Crystal, Symmetry, Case, Theory, Remark, Result
normal spinel MgAl2O4, -, C incorporated on the O sublattice (C_O), r²SCAN, the spin is unsure, N_unpaired (q = +6) 0.0
HfZrO4, No. 2, "Sr incorporated on the Zr sublattice (Sr_Zr), atomically ordered alloy", r²SCAN, -, N_unpaired (q = 0) 0.0; N_unpaired (q = -1) 1; N_unpaired (q = -2) 0.0
InAl7N8, No. 8, "Pd incorporated on the Al sublattice (Pd_Al), chemically ordered alloy, 2a site, 4 N neighbors, mean bond length 1.91 Å", r²SCAN, the spin is unsure, N_unpaired (q = +2) 1; N_unpaired (q = +1) 2; N_unpaired (q = 0) 3; N_unpaired (q = -1) 2; N_unpaired (q = -2) 1; N_unpaired (q = -3) 0.0
ceria (CeO2), -, C incorporated on the O sublattice (C_O), r²SCAN, -, N_unpaired (q = +6) 0.0; N_unpaired (q = +4) 0.0; N_unpaired (q = +1) 1; N_unpaired (q = -2) 0.0